Simulation summary

With PET-OMat-S (machine-learned potential), we obtain for Cd2InVAs4 in I-4 a Hill shear modulus of 11.99 GPa, an aggregate Young's modulus Y (VRH) of 33.32 GPa, a C11 of 64.41 GPa, a C12 of 48.41 GPa, a C13 of 42.69 GPa and a C33 of 59.26 GPa.